First-principles data

HSEsol gives tetragonal ordered Hf0.5Zr0.5SiO4 (space group I-4m2, #119) a calculated widest gap near the Fermi level of 6.472 eV and a calculated gap between filled and empty levels of 6.472 eV.
DFT (PBEsol) predicts that a neutral vacancy on the oxygen sublattice (V_O) (site 2 of 3) in tetragonal ordered Ba0.5Sr0.5NbO3 (space group P4/mmm, #123) (30-atom cell) has a density of states within about 0.4 eV of the Fermi level of 0.279 states/eV per atom.